Simulation summary

Crystal  System  Method  Remark  EA [eV]
WSSe  atomically thin sheet, -0.75% in-plane biaxial strain  DFT-PBEsol  doubtful  4.02
WSeTe  atomically thin sheet  MS2  doubtful  3.89
HfSe2 (hafnium(IV) selenide)  atomically thin sheet  DFT-HSE06  -  4.76
ordered W0.5Mo0.5Se2  atomically thin sheet, +1% in-plane biaxial strain  WC  -  3.84